First-principles data

| compound | symmetry | system | functional | result |
|---|---|---|---|---|
| Co₂TaSi₂ | I4/mmm | - | DFT-PBEsol | basal-plane resistivity scaling figure of merit (ρ0λ) 16.10 10⁻¹⁶ Ω m²; (ρλ)_c 7.655 10⁻¹⁶ Ω m²; Voigt-Reuss-Hill Poisson ratio ν_VRH 0.284; polycrystalline P-wave velocity 6.398 km s⁻¹; S-wave velocity of the polycrystalline material 3.513 km s⁻¹; Debye temperature from elastic constants 503.9 K |
| CsN₂ | I4/mmm | in the unit cell of CsO₂ | WC | basal-plane resistivity scaling figure of merit (ρ0λ) 19.82 10⁻¹⁶ Ω m²; (ρλ)_c 11.31 10⁻¹⁶ Ω m² |
| Pt₅Zn | P4/mmm | - | DFT-PBEsol | basal-plane resistivity scaling figure of merit (ρ0λ) 5.302 10⁻¹⁶ Ω m²; (ρλ)_c 10.20 10⁻¹⁶ Ω m²; Voigt-Reuss-Hill Poisson ratio ν_VRH 0.378; polycrystalline P-wave velocity 4.212 km s⁻¹; S-wave velocity of the polycrystalline material 1.866 km s⁻¹; Debye temperature from elastic constants 256.0 K |
| ZrAuGa₂ | P4/mmm | - | DFT-r2SCAN | basal-plane resistivity scaling figure of merit (ρ0λ) 17.02 10⁻¹⁶ Ω m²; (ρλ)_c 11.60 10⁻¹⁶ Ω m² |
| ZrPdCu | I4mm | - | DFT-r2SCAN | basal-plane resistivity scaling figure of merit (ρ0λ) 13.32 10⁻¹⁶ Ω m²; (ρλ)_c 17.38 10⁻¹⁶ Ω m² |
| Sc₃MgAg₂ | P4/mmm | - | DFT-PBEsol | basal-plane resistivity scaling figure of merit (ρ0λ) 12.13 10⁻¹⁶ Ω m²; (ρλ)_c 11.86 10⁻¹⁶ Ω m²; Voigt-Reuss-Hill Poisson ratio ν_VRH 0.314; polycrystalline P-wave velocity 4.602 km s⁻¹; S-wave velocity of the polycrystalline material 2.399 km s⁻¹; Debye temperature from elastic constants 292.3 K |
| Nb₂Ru | I4/mmm | - | BLYP | basal-plane resistivity scaling figure of merit (ρ0λ) 8.374 10⁻¹⁶ Ω m² |
| CuRh2 | I4/mmm | - | DFT-r2SCAN | basal-plane resistivity scaling figure of merit (ρ0λ) 5.291 10⁻¹⁶ Ω m²; (ρλ)_c 5.404 10⁻¹⁶ Ω m² |
| Pt₂CdZn | P4/mmm | - | DFT-PBEsol | basal-plane resistivity scaling figure of merit (ρ0λ) 12.53 10⁻¹⁶ Ω m²; (ρλ)_c 9.144 10⁻¹⁶ Ω m² |
| Y₂RuSi | P4/mmm | in the unit cell of Y₂RuAl | DFT-PBEsol | basal-plane resistivity scaling figure of merit (ρ0λ) 15.85 10⁻¹⁶ Ω m²; (ρλ)_c 11.18 10⁻¹⁶ Ω m² |
| LaScS₂ | P4/mmm | in the unit cell of LaYS₂ | DFT-r2SCAN | basal-plane resistivity scaling figure of merit (ρ0λ) 11.17 10⁻¹⁶ Ω m²; (ρλ)_c 10.68 10⁻¹⁶ Ω m² |
| fluorite-type CoSi2 | Fm-3m | +2% biaxial strain in the (001) plane | DFT-r2SCAN | basal-plane resistivity scaling figure of merit (ρ0λ) 9.152 10⁻¹⁶ Ω m²; (ρλ)_c 10.19 10⁻¹⁶ Ω m²; strain energy Es 7.091 meV per atom; direction-averaged in-plane stress σip (positive for tension) 4.651 GPa |
| NiAl₂ | P-3m1 | - | DFT-r2SCAN | basal-plane resistivity scaling figure of merit (ρ0λ) 10.11 10⁻¹⁶ Ω m²; (ρλ)_c 9.037 10⁻¹⁶ Ω m² |
| Ti2AlN | R3m | - | r2SCAN+rVV10 | basal-plane resistivity scaling figure of merit (ρ0λ) 12.62 10⁻¹⁶ Ω m²; (ρλ)_c 18.82 10⁻¹⁶ Ω m²; energy relative to the P63/mmc phase 26.15 meV per atom |
| Hf3RuIn2 | P4/mmm | - | DFT-PBEsol | basal-plane resistivity scaling figure of merit (ρ0λ) 13.43 10⁻¹⁶ Ω m²; (ρλ)_c 19.24 10⁻¹⁶ Ω m²; Voigt-Reuss-Hill Poisson ratio ν_VRH 0.327; polycrystalline P-wave velocity 3.936 km s⁻¹; S-wave velocity of the polycrystalline material 1.996 km s⁻¹; Debye temperature from elastic constants 246.9 K |
| ScZrNi₂ | P4/mmm | in the unit cell of ScZrRu₂ | DFT-r2SCAN | basal-plane resistivity scaling figure of merit (ρ0λ) 8.111 10⁻¹⁶ Ω m²; (ρλ)_c 8.862 10⁻¹⁶ Ω m² |